Computed values

| formula | symmetry | system | method | remark | result |
|---|---|---|---|---|---|
| Al+P co-substituted HfO2 with the tetragonal P42/nmc structure (cation-site fractions: 3.12% Al, 3.12% P) | - | stress-free, one quasi-random Hf30AlPO64 cell | PBEsol | not checked against measurements; the tetragonal cell is distorted, and is tetragonal only on average | computed band gap Eg (counting any defect levels) 4.35 eV |
| 4H-SiC | - | point defect Tc_Si, 4H polytype, charge 0, spin 1/2, on the quasi-cubic site of Si, about C1 symmetry, nucleus: Si with 4 C at 1.88 to 1.89 Å, 3.09 Å from the atom with the most spin, mean of 2 alike | HSE06 | the isotropic part lacks core polarization | isotropic hyperfine constant a(²⁹Si) -41.0 MHz; b(²⁹Si) (A∥ = a + 2b) -3.17 MHz |
| amorphous InGaZnO4 with 6.9 OH groups/nm² | - | surface O atom (bonded to Ga and In, and to Ta of the adsorbate; 0.4 Å below the adsorbate-free surface's top heavy atom) beside the adsorbed product of the step O-H* + O-Ta(NtBu)(NEt2)2* → (O)2Ta(NtBu)(NEt2)* + HNEt2 (earlier: Ta(NtBu)(NEt2)3 binds at O-H and loses NEt2 as HNEt2), coverage 0.86 per nm² | r²SCAN+rVV10 | one small patch, and a learned potential made the glass; the surface is metastable, as it has a lower form; the product may have lower forms | O–Ga bond length 1.94 angstrom; O–In bond length 2.09 angstrom; oxygen–tantalum bond distance to the adsorbate 2.02 angstrom |
| IrAl | Pm-3m | point defect Ru_Al | r2SCAN | not checked against measurements; the ideal crystal is unstable in this method | solution energy of Ru relative to bulk Ru and bulk Al 3.94 eV |